According to r2SCAN with half a core hole, an O atom (neighbours Ga at 1.84 Å (which has 4 O), Zn at 1.94 Å (4 O), In at 2.08 Å (5 O); 3.29 Å from the defect) at an O vacancy (charge 0; the missing O was bonded to 1 In, 1 Ga and 1 Zn; nearest metals Zn at 1.6 Å, Ga at 1.8 Å, In at 2.5 Å, Zn at 2.6 Å and In at 3.1 Å) in InGaZnO4 in a low-density amorphous state at 5.24 g/cm³ (1 eV broadening, energy scale calibrated to ZnO's measured peak) (remark: not checked against measurements; a learned potential made the glass) has a peak cross-section of the O K-edge absorption (1st of 2 peaks) of 1.44 Mb and a peak cross-section of the O K-edge absorption (2nd of 2 peaks) of 0.57 Mb.